Q: What does B2GP-PLYP-D3(BJ)//ωB97X-D3(BJ) give for the gas-phase dissociative ionization e⁻ + FeCp(SiH3)(CO)2 → FeCp(CO)2⁺ + SiH3 + 2 e⁻ (remark: not checked against measurements; the double hybrid and the other functionals disagree)?
A: The thermodynamic threshold energy at 0 K is 10.94 eV.

Q: What does a collision-limit estimate on PBE0-D3(BJ) give for the gas-phase reaction Ta(tBu)F4 → TaF4 + tBu (remark: not checked against measurements)?
A: The upper-bound log10 k(p→∞) at 200 °C, with k in s⁻¹ is -6.2, the upper-bound log10 k(p→∞) at 300 °C, with k in s⁻¹ is -1.6 and the upper-bound log10 k(p→∞) at 400 °C, with k in s⁻¹ is 1.5.

Q: What does HSE06 on r2SCAN+rVV10 geometries give for antipolar orthorhombic Pbca Hf₀.₅Zr₀.₅O₂ (clamped to the polar phase's (111) plane at +2% biaxial strain, in its own lowest orientation, one quasi-random Hf16Zr16O64 cell) (remark: not checked against measurements)?
A: The offset of the highest occupied level from that of the polar Pca2_1 film, aligned at the anions is -0.07 eV and the conduction-band-minimum shift from the polar Pca21 film's value, anion-aligned is -0.23 eV.

Task: estimate the HSE result for Gd(Li) in ferroelectric LiTaO₃ (space group R3c) (with the pure elements as reservoirs) (remark: the guest's 4f shell is frozen; not checked against measurements).
Answer: energy of defect formation with the Fermi level at the gap centre -3.87 eV, ground-state defect charge for E_F − E_V = E_g/2 2 e and energy of formation for net charge +2 with the electron chemical potential at the VBM -9.36 eV

Task: estimate the r2SCAN ΔSCF on r2SCAN+rVV10 geometries result for a surface Ti atom (bonded to H and 8 Si, and to Si of the adsorbate; level with the adsorbate-free surface's top heavy atom) beside intact adsorbed trisilylamine on bare C54-TiSi2(001) (coverage 0.64 per nm²) (remark: its lab check passed, but had no case like this; the thin slab distorts; the surface is metastable, as it has a lower form; its calibration, in a metal, may not carry over; at best metastable, as a reacted form is lower; a bond of the surface opens).
Answer: Ti 2p3/2 core-level binding energy (CLBE, Fermi-level reference, aligned to one measured peak) 453.83 eV

Task: estimate the r2SCAN + T-matrix and Boltzmann transport result for Sc(Al) in alpha-Al₂O₃ (neutral, 1e20 defects/cm³, averaged over directions) (remark: this method missed its lab check).
Answer: lattice thermal conductivity at room temperature with a boundary scattering length of 20 nm 12.0 W/(m K), lattice thermal conductivity at room temperature with a boundary scattering length of 100 nm 19.6 W/(m K) and lattice thermal conductivity at room temperature with a boundary scattering length of 1000 nm 28.9 W/(m K)

Q: What does rev-vdW-DF2 give for the reaction Ti(NH2)(Cp)* + H* → Ti(NH2)* + CpH* on N/Ti-terminated TiN(100) (remark: this method missed its lab check; a lower minimum lies just before the saddle; only an estimate, as no saddle converged)?
A: The ΔE‡ from the separately adsorbed reactants is 2.34 eV.

Q: What does GGA-PBEsol give for rocksalt MgO with 4 Mg replaced by Sr in a supercell of 16 formula units (one quasi-random cell, stress-free, space group Cm) (remark: not checked against measurements; its symmetry isn't settled)?
A: The lowest zone-centre optical mode frequency (32-atom cell, LO–TO splitting neglected) is 20 cm^-1 and the highest zone-centre optical phonon frequency in the 32-atom cell without LO-TO splitting is 646 cm^-1.

Q: What does rev-vdW-DF2 give for N/Mo(111) adlayer system with atomic N (1.2 nm² cell) (remark: the surface itself rearranges)?
A: The eΦ at an adsorbate coverage of 17.5 per nm² is 6.54 eV, the average net Bader charge on each adsorbate at 17.5 nm^-2 is -1.15 e, the eΦ at an adsorbate coverage of 19.1 per nm² is 6.90 eV, the average net Bader charge on each adsorbate at 19.1 nm^-2 is -1.14 e, the eΦ at an adsorbate coverage of 20.0 per nm² is 6.84 eV and the average net Bader charge on each adsorbate at 20.0 nm^-2 is -1.13 e.

Task: estimate the r2SCAN on r2SCAN+rVV10 geometries result for an O atom (bonded to C; 5.3 Å above the adsorbate-free surface's top heavy atom) of intact adsorbed Mo(CO)6 on bare m-HfO₂(1̄11) surface (coverage 0.76 per nm²).
Answer: Q_Bader of O (ground state) -1.14 e, q_Bader(O) with the core hole (hole charge included) -0.68 e and Bader electron gain ΔN of the adsorbate in response to core ionization (overestimates the transferred charge) 0.16

Q: What does ωB97M-V//ωB97X-D3(BJ) give for the gas-phase ion-pair formation e⁻ + Hf(MeCp)(NMe2)3 → Hf(NMe2)3⁺ + MeCp⁻ + e⁻ (remark: not checked against measurements)?
A: The thermodynamic threshold energy at 0 K is 8.05 eV.

Q: What does LAK ΔSCF on r2SCAN geometries give for amorphous In-Ga-Zn oxide (In:Ga:Zn = 1:3:2) (defect-free, quenched sample 2) (remark: such values missed their lab check; a learned potential made the glass)?
A: The shift of the mean ΔBE (O 1s − In 3d) from its value in crystalline In₂O₃ is 0.27 eV, the change in the mean core-level separation E_b(O 1s) − E_b(Ga 2p) compared with the β-Ga₂O₃ crystal is -0.17 eV and the shift of the mean ΔBE (O 1s − Zn 2p) from its value in crystalline ZnO is -0.32 eV.